DFT results

BeCN2(110) (Cmc21, No. 36)
functional: r2SCAN+rVV10
γ_surf: 0.16 J/m²

Ba-Cu-Ga compound BaCu2Ga (R-3m, No. 166), (10-14) surface plane
functional: r²SCAN
γ_surf: 0.79 J/m²

potassium nickel arsenide (KNiAs) (Pnma, No. 62), (103) surface plane
functional: r²SCAN
remark: perhaps lowered by a distortion
γ_surf: 0.38 J/m²

scandium zirconium telluride (ScZr2Te6) (P-31m, No. 162), (0001) surface plane
functional: GGA-PBE
γ_surf: 0.03 J/m²